Simulation summary

Q: What does AM05 give for a slab cut parallel to the (010) plane of trisilver tetroxide (film thickness ~9 Å)?
A: The DOS within ~0.2 eV of EF is 0.579 states/eV per atom.

Task: estimate the r²SCAN+SOC result for ThPtAl(10-10) surface (space group P-62m, no. 189) (18.7-Å-thick slab).
Answer: DOS within ~0.2 eV of EF 0.522 states/eV per atom

Q: What does GGA-PBEsol give for orthorhombic nickel diselenide(001) surface (3.6-Å-thick slab)?
A: The DOS within ~0.2 eV of EF is 0.268 states/eV per atom.

Task: estimate the HSE result for ZrNb2MoN4 (space group P3m1, no. 156).
Answer: DOS within ~0.2 eV of EF 0.329 states/eV per atom

Task: estimate the HSE result for the (10-10) surface of TaPd3 (space group P63/mmc) (14.2 Å film).
Answer: DOS within ~0.2 eV of EF 0.424 states/eV per atom

Q: What does PBEsol+D3(BJ) give for BaGaAl (space group P-6m2)?
A: The DOS within ~0.2 eV of EF is 0.696 states/eV per atom and the mean Fermi speed is 3.068 10⁵ m/s.

Q: What does GGA-PBEsol give for CoNi3Cu2(11-20) surface (space group P3m1, no. 156) (6.2-Å-thick slab)?
A: The DOS within ~0.2 eV of EF is 1.070 states/eV per atom, the electron spin polarization in an energy window around EF is -67.47 % and the largest local spin magnetic moment μ_spin is 1.926 μ_B.

Task: estimate the r²SCAN result for Mg3Ir2Ag(110) surface (space group P4/mmm, no. 123) (6.7-Å-thick slab).
Answer: DOS within ~0.2 eV of EF 0.675 states/eV per atom

Q: What does GGA-PBEsol give for the (110) surface of ZrIrNiAl (space group F-43m) (8.8 Å film)?
A: The DOS within ~0.2 eV of EF is 0.653 states/eV per atom.

Task: estimate the HSE result for CaMgIn(001) surface (space group P4/nmm, no. 129) (16.4-Å-thick slab) (remark: doubtful).
Answer: DOS within ~0.2 eV of EF 0.479 states/eV per atom

Q: What does GGA-PBEsol give for Y2ZrCo2(100) surface (space group Immm, no. 71) (7.5-Å-thick slab)?
A: The DOS within ~0.2 eV of EF is 1.057 states/eV per atom.

Q: What does HISS give for NbCoB2(010) surface (space group Pnma, no. 62) (4.7-Å-thick slab)?
A: The DOS within ~0.2 eV of EF is 0.358 states/eV per atom.

Q: What does GGA-PBEsol give for InGaBSb3(100) surface (space group Imm2, no. 44) (8.3-Å-thick slab)?
A: The DOS within ~0.2 eV of EF is 0.202 states/eV per atom.

Q: What does r²SCAN+SOC give for Ba2SrMg(110) surface (space group P4/mmm, no. 123) (12.2-Å-thick slab) (remark: doubtful)?
A: The DOS within ~0.2 eV of EF is 1.279 states/eV per atom.

Q: What does MVS give for L12 Cu3Zn(111) surface (4.2-Å-thick slab) (remark: doubtful: the k-mesh, or the interpolation on it, may be too coarse)?
A: The DOS within ~0.2 eV of EF is 0.350 states/eV per atom.

Q: What does vdW-DF-cx give for Au3CuIn(100) surface (space group Pmmn, no. 59) (8.3-Å-thick slab) (remark: doubtful)?
A: The DOS within ~0.2 eV of EF is 0.352 states/eV per atom.

Task: estimate the rMS-RPBEl result for the (10-10) surface of BaMgAu (space group P-62m) (21.0 Å film).
Answer: DOS within ~0.2 eV of EF 0.743 states/eV per atom

Task: estimate the HSE result for BaIrIn2(001) surface (space group Cmcm, no. 63) (16.1-Å-thick slab).
Answer: DOS within ~0.2 eV of EF 0.398 states/eV per atom

Q: What does OFR2 give for V2Al3 (space group P4/m, no. 83)?
A: The DOS within ~0.2 eV of EF is 0.674 states/eV per atom.

Task: estimate the GGA-PBEsol result for Zr4IrPt(101) surface (space group P4/mcc, no. 124) (4.2-Å-thick slab).
Answer: DOS within ~0.2 eV of EF 1.239 states/eV per atom

Task: estimate the r²SCAN+rVV10+SOC result for a 2D slab of HfMoSn3Se10 (space group Cm, no. 8) (thickness 1 layer).
Answer: DOS within ~0.2 eV of EF 0.248 states/eV per atom

Task: estimate the vdW-DF-cx result for a (101) film of Ti3Mo2Zn (about 9 Å thick ({310} on the underlying cubic axes), with V for the outermost Ti).
Answer: DOS within ~0.2 eV of EF 1.067 states/eV per atom

Q: What does r²SCAN give for Nb2Al3(100) surface (space group C2/m, no. 12) (10.4-Å-thick slab)?
A: The DOS within ~0.2 eV of EF is 0.466 states/eV per atom.

Task: estimate the optB86b-vdW result for RuSn4(010) surface (space group Ccce, no. 68) (11.8-Å-thick slab).
Answer: DOS within ~0.2 eV of EF 0.733 states/eV per atom

Q: What does HSE give for LaNiCu2(001) surface (space group P-1, no. 2) (6.0-Å-thick slab)?
A: The DOS within ~0.2 eV of EF is 0.695 states/eV per atom.

Task: estimate the BEEF-vdW result for TaNb2Ge2(100) surface (space group P4/mbm, no. 127) (10.2-Å-thick slab).
Answer: DOS within ~0.2 eV of EF 0.589 states/eV per atom

Q: What does GGA-PBEsol give for Ba2TiSe4 (space group I4/mmm, no. 139)?
A: The DOS within ~0.2 eV of EF is 0.108 states/eV per atom, the Voigt–Reuss–Hill shear modulus is 24.88 GPa, the Hill Young's modulus EH is 64.69 GPa, the elastic stiffness coefficient c11 is 100.5 GPa, the elastic stiffness coefficient c12 is 33.83 GPa and the elastic stiffness coefficient c13 is 29.44 GPa.

Task: estimate the GGA-PBEsol result for In3Sb2 (space group P-3m1).
Answer: DOS within ~0.2 eV of EF 0.361 states/eV per atom

Q: What does GGA-PBEsol give for Hf2MoPd (space group Fm-3m, no. 225)?
A: The DOS within ~0.2 eV of EF is 0.401 states/eV per atom, the mean Fermi speed is 4.501 10⁵ m/s, the Voigt–Reuss–Hill shear modulus is 77.14 GPa, the Hill Young's modulus EH is 202.0 GPa, the elastic stiffness coefficient c11 is 285.1 GPa and the elastic stiffness coefficient c12 is 122.3 GPa.

Task: estimate the HISS result for the (010) surface of Sr2IrGa2 (space group C2/m) (8.7 Å film).
Answer: DOS within ~0.2 eV of EF 0.567 states/eV per atom

Q: What does r²SCAN give for Ti2PtNiAl2 (space group P-6m2, no. 187)?
A: The DOS within ~0.2 eV of EF is 0.733 states/eV per atom.

Q: What does GGA-PBEsol give for Sr2Sc2Bi2S(100) surface (space group I4/mmm, no. 139) (4.9-Å-thick slab)?
A: The DOS within ~0.2 eV of EF is 1.343 states/eV per atom.